Computed values

With harmonic transition-state theory on r²SCAN+rVV10//rev-vdW-DF2, we obtain for the reaction CCHCH(O)CCC* → CCCCHO* + CHC* on Ru(10-11) (remark: the same calculation in rev-vdW-DF2 missed its lab check on barriers) a log10 kf(200 °C) in s⁻¹ of 6.2, a log10 kf(300 °C) in s⁻¹ of 7.5, a log10 kf(400 °C) in s⁻¹ of 8.4 and a log10 of the reverse rate coefficient in s⁻¹ per surface site at 300 °C, for unit coverages of the reacting species of -0.5.

Calculations on the conversion of adsorbed MoO2Cl2 and adsorbed boron into adsorbed MoO2Cl and adsorbed BCl on Mo(321) with harmonic transition-state theory on rev-vdW-DF2 (remark: this method missed its lab check on barriers; only an estimate, as no saddle converged) yield a common logarithm of the rate constant of the forward reaction in s⁻¹ per site, at 200 °C and unit coverages of 0.8, a common logarithm of the rate constant of the forward reaction in s⁻¹ per site, at 300 °C and unit coverages of 3.0, a common logarithm of the rate constant of the forward reaction in s⁻¹ per site, at 400 °C and unit coverages of 4.6 and a log10 of the reverse rate coefficient in s⁻¹ per surface site at 300 °C, for unit coverages of the reacting species of 3.4.